{"compound": "the reaction Si(CH3)2(OC(CF3)(CHC(CF3)(O)))* → Si(CH3)(OC(CF3)(CHC(CF3)(O)))* + CH3* on Ir(111)", "method": "RPBE//rev-vdW-DF2", "activation barrier from the adsorbed reactant [eV]": 0.53}
{"compound": "bare molybdenum(110)", "system": "reaction CHO2* → CHO* + O* at a full inhibitor layer of HCOOH (bound by HCOOH → CHO2* + ½ H2; 7.2 per nm²), simulation cell cross-section 1.54 nm²", "method": "r2SCAN+rVV10", "remark": "this method missed its lab check on layers' densities and losses; the products may lie far above their lowest places", "reaction energy (to the adsorbed products) [eV]": 1.60}
{"compound": "two-atom system of uncharged N and Zn in free space", "system": "most stable electronic state found within the spin-unrestricted approach", "method": "scalar-relativistic r2SCAN", "expectation value of S² (0.9 Å apart)": 0.77, "expectation value of S² (1 Å apart)": 0.77, "expectation value of S² (1.1 Å apart)": 0.76, "expectation value of S² (1.2 Å apart)": 0.76, "expectation value of S² (1.3 Å apart)": 0.77, "expectation value of S² (1.4 Å apart)": 0.79}
{"compound": "amorphous SiO2 with 4.1 OH per nm²", "system": "reaction O-H* + Ru(EtCp)(dmpd) → O-Ru(dmpd)* + EtCpH (Ru(EtCp)(dmpd) = (2,4-dimethylpentadienyl)(ethylcyclopentadienyl)ruthenium), 1.45 nm² cell, gas at 10 Pa", "method": "transition-state theory on rev-vdW-DF2//r2SCAN+rVV10", "remark": "this method missed its lab check on sticking probabilities; an approximate top, which may be no true saddle; one patch of a glass that a learned potential made; the saddle may be that of another motion; the slab has a lower form; with estimated vibrations", "log10 of the rate constant of the reaction from the adsorbed state in s⁻¹ (250 °C)": 0.1}
{"compound": "H3O⁺-assisted aqueous reaction of HF with the low-k SiOCH model cluster Si(CH3)(OH)2-OH that breaks the Si–O bond", "system": "associative reaction path, 1 M etchant as a preformed complex, 3 added explicit waters", "method": "ωB97M-V/SMD//B3LYP-D4", "remark": "this method missed its lab check", "electronic energy of the reactant complex relative to the separated reactants [kJ/mol]": -45.4, "electronic energy of the first transition state relative to the separated reactants (Si-F forms and 3 H transfers) [kJ/mol]": -3.8, "electronic energy of the first intermediate relative to the separated reactants (adduct) [kJ/mol]": -55.2, "electronic energy of the second intermediate relative to the separated reactants (adduct) [kJ/mol]": -54.6, "electronic energy of the second transition state relative to the separated reactants (Si-O breaks) [kJ/mol]": -51.9, "electronic energy of the product complex relative to the separated reactants [kJ/mol]": -79.8}
{"compound": "gaseous GaMeF2", "system": "name: difluoro(methyl)gallium", "method": "ωB97M-V//ωB97X-D3(BJ)", "remark": "not checked against measurements", "adiabatic ionization energy [eV]": 11.09, "adiabatic electron affinity [eV]": 0.82, "anion vertical detachment energy [eV]": 1.95}
{"compound": "gaseous N,N'-diisopropyl-N'',N''-dimethylguanidine (Hguan)", "system": "C atom (bonded to 3 N), isolated gas-phase molecule", "method": "r2SCAN on r2SCAN+rVV10 geometries", "Bader charge of C (ground state) [e]": 1.65, "Bader charge of C (with the core hole, counting its charge) [e]": 0.13}
{"compound": "gaseous CdO", "system": "name: cadmium monoxide", "method": "r2SCAN-D4//ωB97X-D3(BJ)", "remark": "not checked against measurements", "anion vertical detachment energy [eV]": 1.98}
{"compound": "overall reaction Ni(CH2CHCH2)2(g) + 2 SiH2I2(g) = NiSi2(s) + 3 C2H2(g) + 4 H2(g) + 2 I2(g)", "method": "CCSD(T) with measured sublimation enthalpies and rev-vdW-DF2's formation energy of the solid", "reaction enthalpy at 298 K [eV]": 6.74}
{"compound": "orthorhombic Mo2BC", "space_group": "Cmcm", "system": "structure optimized with r2SCAN, axes chosen so that b > a > c", "method": "r2SCAN + spin-orbit coupling + Boltzmann transport with a constant mean free path", "remark": "the same calculation in r2SCAN missed its lab check; the lattice has imaginary phonons at 295 K in one or more functionals; so anisotropic that a polycrystal's value can lie far from the mean", "ordinary weak-field Hall coefficient at 295 K (negative if electron-like) (field along a) [×10⁻¹⁰ m³/C]": -1.55, "ordinary weak-field Hall coefficient at 295 K (negative if electron-like) (field along b) [×10⁻¹⁰ m³/C]": -1.72, "ordinary weak-field Hall coefficient at 295 K (negative if electron-like) (field along c) [×10⁻¹⁰ m³/C]": -2.91, "ordinary weak-field Hall coefficient at 295 K (negative if electron-like) (averaged over directions) [×10⁻¹⁰ m³/C]": -2.06}
{"compound": "the reaction cyclo[CH(SiI)CHCHCHCH]* → (Cp)* + SiI* on Si-terminated Mo3Si(110)", "method": "rev-vdW-DF2", "remark": "not checked against measurements", "reaction energy (each species adsorbed separately) [eV]": 0.10}
{"compound": "HfO2 (amorphous, 6.7 surface OH per nm²)", "system": "surface Hf atom (bonded to 6 O, and to O of the adsorbate; 3.2 Å below the adsorbate-free surface's top heavy atom) beside intact adsorbed iPrOH, at a coverage of 0.84/nm²", "method": "PBEsol ΔSCF on r2SCAN+rVV10 geometries", "remark": "its lab check passed, but had no case like this; one small patch, and a learned potential made the glass; its calibration, in a metal, may not carry over; less sure for a transition metal in a compound", "core-level Hf 4f7/2 binding energy (from the vacuum level of the adsorbate-free surface, calibrated to one measured line) [eV]": 20.44}